{"formula": "BaSrZnTeO6", "sg": "R-3", "xc": "r2SCAN+rVV10", "formation energy [eV per atom]": -2.27}
{"formula": "SrCu7W8O32", "sg": "C2", "xc": "r2SCAN+U", "formation energy [eV per atom]": -1.83}